Within PBE0-D3(BJ)//ωB97X-D3(BJ), the gas-phase dissociative ionization e⁻ + La(allyl)3 → La(allyl)2 + allyl⁺ + 2 e⁻ (remark: not checked against measurements) is found to have a thermochemical threshold at 0 K of 11.05 eV.
Within ωB97M-V//ωB97X-D3(BJ), the gas-phase dissociative ionization NbF5(thf) + e⁻ → NbF5 + C4H8O⁺ + 2 e⁻ (thf: tetrahydrofuran) (remark: not checked against measurements) is found to have a thermochemical threshold at 0 K of 10.41 eV.
the gas-phase dissociative electron attachment e⁻ + La(OH)(OiPr)2 → La(OH)(OiPr) + OiPr⁻ was studied in PBE0-D3(BJ)//ωB97X-D3(BJ) (remark: not checked against measurements), where its thermochemical threshold at 0 K equals 2.88 eV.
the gas-phase ion-pair formation e⁻ + SbMe2(NHtBu) → SbMe2⁻ + NHtBu⁺ (rearranged) + e⁻ was studied in CCSD(T)//ωB97X-D3(BJ) (remark: not checked against measurements), where its thermochemical threshold at 0 K equals 6.73 eV.
the gas-phase dissociative electron attachment e⁻ + LaCp2(SH) → LaCp2 + SH⁻ was studied in PBE0-D3(BJ)//ωB97X-D3(BJ) (remark: not checked against measurements), where its thermochemical threshold at 0 K equals 1.78 eV.
the electron-impact fragmentation of NbF4(NCO) gas into the positive ion NbF4⁺ and the negative ion NCO⁻ was studied in CCSD(T)//ωB97X-D3(BJ) (remark: not checked against measurements), where its thermochemical threshold at 0 K equals 8.49 eV.
the gas-phase ion-pair formation e⁻ + Sb(NMe2)3 → Sb(NMe2)2⁻ + NMe2⁺ (rearranged) + e⁻ was studied in PBE0-D3(BJ)//ωB97X-D3(BJ) (remark: not checked against measurements), where its thermochemical threshold at 0 K equals 7.06 eV.
Within r2SCAN-D4//ωB97X-D3(BJ), the gas-phase dissociative ionization e⁻ + BMe2(NC4H8) → BMe(NC4H8)⁺ + CH3 + 2 e⁻ (ligand: pyrrolidino) (remark: not checked against measurements) is found to have a thermochemical threshold at 0 K of 9.64 eV.
Within ωB97M-V//ωB97X-D3(BJ), the gas-phase dissociative ionization e⁻ + Cu(acac)(PMe3) → Cu(acac) + PMe3⁺ + 2 e⁻ (acac: acetylacetonato) (remark: not checked against measurements) is found to have a thermochemical threshold at 0 K of 9.53 eV.
the gas-phase dissociative electron attachment e⁻ + MoCl5(OSiMe3) → MoCl4(OSiMe3) + Cl⁻ was studied in PBE0-D3(BJ)//ωB97X-D3(BJ) (remark: not checked against measurements), where its thermochemical threshold at 0 K equals -2.19 eV.
Within B2GP-PLYP-D3(BJ)//ωB97X-D3(BJ), the gas-phase dissociative ionization e⁻ + AlMe2(iPr-amd) → AlMe(iPr-amd)⁺ + CH3 + 2 e⁻ (iPr-amd: N,N'-diisopropylacetamidinato) (remark: not checked against measurements) is found to have a thermochemical threshold at 0 K of 8.34 eV.
Within PBE0-D3(BJ)//ωB97X-D3(BJ), the gas-phase dissociative electron attachment e⁻ + PMe2(tBu) → PMe(tBu) + CH3⁻ (remark: not checked against measurements) is found to have a thermochemical threshold at 0 K of 3.10 eV.
the gas-phase dissociative ionization e⁻ + FeCp(NH2) → Fe(NH2) + Cp⁺ + 2 e⁻ was studied in CCSD(T)//ωB97X-D3(BJ) (remark: not checked against measurements; a ground state's spin is unsure), where its thermochemical threshold at 0 K equals 12.31 eV.
the gas-phase ion-pair formation e⁻ + GaH(NMe2) → GaH⁻ + NMe2⁺ (rearranged) + e⁻ was studied in ωB97M-V//ωB97X-D3(BJ) (remark: not checked against measurements), where its thermochemical threshold at 0 K equals 7.24 eV.
the gas-phase dissociative ionization e⁻ + TeMe(OtBu) → Te(OtBu)⁺ + CH3 + 2 e⁻ was studied in B2GP-PLYP-D3(BJ)//ωB97X-D3(BJ) (remark: not checked against measurements), where its thermochemical threshold at 0 K equals 10.00 eV.
the gas-phase dissociative ionization e⁻ + YCp2H → YCp2 + H⁺ + 2 e⁻ was studied in B2GP-PLYP-D3(BJ)//ωB97X-D3(BJ) (remark: not checked against measurements), where its thermochemical threshold at 0 K equals 16.71 eV.